First-principles data

Crystal & Symmetry & System & lab value & Method & Remark & Effective mass of electrons [m_0] \\
\hline
ScYN₂ & #12 & - & - & LAK & doubtful & 0.23 \\
GaAl3N4 & Pm & -2% uniaxial strain along [100] & - & DFT-PBE & - & 0.28 \\
PbSrPt2O6 & P-6m2 & - & - & DFT-PBEsol & - & 0.72 \\
PtPdS4 & - & sheet & - & DFT-PBEsol & - & 0.41 \\
CdHg₂Zn₅Te₈ & #6 & - & - & DFT (LDA) & - & 0.05 \\
ScGaO₃ & #12 & - & - & RPBE & - & 0.46 \\
ScInO₃ & #161 & under biaxial strain of -0.75% in the (10-10) plane & - & TPSS & - & 0.39 \\
Mo4S7Se & Cm & - & - & DFT-PBEsol & doubtful & 0.56 \\
Pb3CdS4 & R-3m & - & - & DFT (LDA) & - & 0.15 \\
Rb2AgInCl6 double perovskite & Fm-3m & - & - & DFT (r2SCAN) & - & 0.30 \\
Sn₄Ge₂SeTe₅ & #156 & under biaxial strain of +1.5% in the (0001) plane & - & DFT-PBE & doubtful & 0.34 \\
SnC₃O₈ & #156 & - & - & DFT-PBE & - & 0.95 \\
ordered Ge₀.₅Si₀.₅O₂ & #173 & (0001) biaxial strain, ε∥ = -1.5%, ε⊥ = 0 & - & DFT-PBE & - & 0.55 \\
corundum-type indium sesquioxide & #167 & under biaxial strain of +1.2% in the (0001) plane & unstrained In2O3 (Ia-3): electron mass = 0.3 m_e (crystalline) & DFT-PBE & - & 0.13 \\
CaTiO₂Se & #156 & - & - & DFT-PBE & doubtful & 1.91 \\
ordered Ga₀.₂Al₀.₈P & #160 & - & - & DFT-PBEsol & - & 0.33 \\
SrH4O3 & Pmc21 & -1.6% biaxial strain in the (100) plane & - & optB88-vdW & - & 0.48 \\
anti-CdCl2-type Cs2O & R-3m & -3.6% biaxial strain in the (0001) plane & - & PBE+D3(BJ) & - & 0.37 \\
magnesium hafnate & #140 & - & - & DFT-PBE & - & 0.33 \\
Pb₂ZnSTe₂ & #156 & - & - & DFT (LDA) & - & 0.20 \\
trirutile magnesium tantalate & - & at a pressure of 12 GPa & - & revPBE & - & 1.32 \\
ordered GeS₀.₅Se₀.₅ & #38 & - & - & rev-vdW-DF2 & - & 0.25 \\
Cd₃HgZn₂Te₆ & #156 & at a pressure of 1.5 GPa & - & DFT-PBEsol & doubtful: the gap is so narrow that the bands may be inverted & 0.04 \\
Pb₅Zr₃Sn₂O₁₅ & #160 & - & - & DFT-PBE & - & 0.67 \\
Sn₂SiGeO₈ & #65 & at a pressure of 2 GPa & - & DFT (LDA) & - & 0.23 \\
Sn3SiC4 & P-43m & - & - & DFT-PBEsol & - & 0.55 \\
gallium(III) nitride & - & sheet & - & DFT-PBE & - & 0.23 \\
wurtzite cuprous chloride & #186 & uniaxial [1-100] strain of -1.6% & unstrained CuCl (phase not stated): electron mass = 0.43 m_e (derived from exciton-electron collision model and exciton reduced mass 0.39, H-band luminescence shift) & DFT-PBE & - & 0.22 \\
CdSnCl₄ & #12 & - & - & WC & - & 0.64 \\
rutile germanium oxide & #136 & uniaxial [100] strain of +1.6% & - & DFT-PBEsol & - & 0.22 \\
MgCdZn₂S₄ & #156 & - & - & DFT (LDA) & - & 0.18 \\
MgGe₂SiO₅ & #156 & - & - & r²SCAN+rVV10 & doubtful: the gap is so narrow that the bands may be inverted & 0.67 \\